First-principles data

r²SCAN+rVV10, with faces that a learned potential relaxed and DFT didn't run on Cs6Sc8O15 (space group C2/m) finished: formation energy of a 5 nm particle, from slabs that a learned potential relaxed and DFT didn't = -3.034 eV per atom
r²SCAN, with faces that a learned potential relaxed and DFT didn't run on Na2SrC3 (space group I4/mmm), face: (0 0 1) finished: formation energy of a 5 nm particle, from slabs that a learned potential relaxed and DFT didn't = 0.175 eV per atom
r²SCAN+rVV10, with faces that a learned potential relaxed and DFT didn't run on SrZn4Se5 (space group P213), face: (2 1 1) finished: formation energy of a 5 nm particle, from slabs that a learned potential relaxed and DFT didn't = -0.961 eV per atom
r²SCAN+rVV10, with faces that a learned potential relaxed and DFT didn't run on SnGe17As2 (space group R3m) finished: formation energy of a 5 nm particle, from slabs that a learned potential relaxed and DFT didn't = 0.146 eV per atom
r²SCAN, with faces that a learned potential relaxed and DFT didn't run on CaLaPt4 (space group F-43m), face: (1 0 0) finished: formation energy of a 5 nm particle, from slabs that a learned potential relaxed and DFT didn't = -0.848 eV per atom
r²SCAN, with faces that a learned potential relaxed and DFT didn't run on PbNbF7 (space group Pa-3) finished: formation energy of a 5 nm particle, from slabs that a learned potential relaxed and DFT didn't = -3.123 eV per atom
r²SCAN, with faces that a learned potential relaxed and DFT didn't run on Heusler ScCu2In (space group Fm-3m), face: (1 0 0) finished: formation energy of a 5 nm particle, from slabs that a learned potential relaxed and DFT didn't = -0.143 eV per atom
r²SCAN+rVV10, with faces that a learned potential relaxed and DFT didn't run on LiBSe2 (space group P-4m2), face: (0 0 1) finished: formation energy of a 5 nm particle, from slabs that a learned potential relaxed and DFT didn't = -0.505 eV per atom
r²SCAN, with faces that a learned potential relaxed and DFT didn't run on Cr2B3 (space group Cmcm) finished: formation energy of a 5 nm particle, from slabs that a learned potential relaxed and DFT didn't = -0.196 eV per atom
r²SCAN+U, with faces that a learned potential relaxed and DFT didn't run on ferric oxide (space group C2/m) finished: formation energy of a 5 nm particle, from slabs that a learned potential relaxed and DFT didn't = -1.548 eV per atom
r²SCAN, with faces that a learned potential relaxed and DFT didn't run on Fe4Co2GaSb2 (space group Cmcm) finished: formation energy of a 5 nm particle, from slabs that a learned potential relaxed and DFT didn't = 0.219 eV per atom
r²SCAN, with faces that a learned potential relaxed and DFT didn't run on CsHf3N4 (space group P63/mmc) finished: formation energy of a 5 nm particle, from slabs that a learned potential relaxed and DFT didn't = -1.451 eV per atom
r²SCAN, with faces that a learned potential relaxed and DFT didn't run on CsLaO2 (space group R-3m) finished: formation energy of a 5 nm particle, from slabs that a learned potential relaxed and DFT didn't = -2.698 eV per atom
r²SCAN, with faces that a learned potential relaxed and DFT didn't run on Pr2AlO3N (space group I4mm) finished: formation energy of a 5 nm particle, from slabs that a learned potential relaxed and DFT didn't = -2.814 eV per atom
r²SCAN, with faces that a learned potential relaxed and DFT didn't run on BaRuSi (space group P4/nmm) finished: formation energy of a 5 nm particle, from slabs that a learned potential relaxed and DFT didn't = -0.451 eV per atom
r²SCAN+rVV10, with faces that a learned potential relaxed and DFT didn't run on Ba3Ir2O9 (space group R-3c) finished: formation energy of a 5 nm particle, from slabs that a learned potential relaxed and DFT didn't = -1.894 eV per atom
r²SCAN, with faces that a learned potential relaxed and DFT didn't run on NaB4P5 (space group P-4m2) finished: formation energy of a 5 nm particle, from slabs that a learned potential relaxed and DFT didn't = -0.303 eV per atom
r²SCAN+rVV10, with faces that a learned potential relaxed and DFT didn't run on In4SnSe3S (space group Pa-3) finished: formation energy of a 5 nm particle, from slabs that a learned potential relaxed and DFT didn't = -0.468 eV per atom
r²SCAN, with faces that a learned potential relaxed and DFT didn't run on Mn5CdSb3 (space group P4/nmm) finished: formation energy of a 5 nm particle, from slabs that a learned potential relaxed and DFT didn't = -0.005 eV per atom
PBEsol, with faces that a learned potential relaxed and DFT didn't run on Ti4GeN3 (space group R-3m) finished: formation energy of a 5 nm particle, from slabs that a learned potential relaxed and DFT didn't = -1.436 eV per atom
r²SCAN+U, with faces that a learned potential relaxed and DFT didn't run on Na3CuF6 (space group Ia-3) finished: formation energy of a 5 nm particle, from slabs that a learned potential relaxed and DFT didn't = -2.423 eV per atom
r²SCAN, with faces that a learned potential relaxed and DFT didn't run on Cr3TeSe3 (space group P63/m) finished: formation energy of a 5 nm particle, from slabs that a learned potential relaxed and DFT didn't = -0.520 eV per atom
r²SCAN, with faces that a learned potential relaxed and DFT didn't run on ScZr2Rh2 (space group I4/mmm) finished: formation energy of a 5 nm particle, from slabs that a learned potential relaxed and DFT didn't = -0.488 eV per atom
r²SCAN, with faces that a learned potential relaxed and DFT didn't run on CePd4Al8 (space group I4/mmm), face: (0 0 1) finished: formation energy of a 5 nm particle, from slabs that a learned potential relaxed and DFT didn't = -0.520 eV per atom